Simulation summary

[r²SCAN] cubic Ba2IrTaO6 in Fm-3m, at a temperature of 600 K: frequency below which heat is carried in 100 nm grains (50%) = 109 cm-1, frequency below which heat is carried in 100 nm grains (90%) = 326 cm-1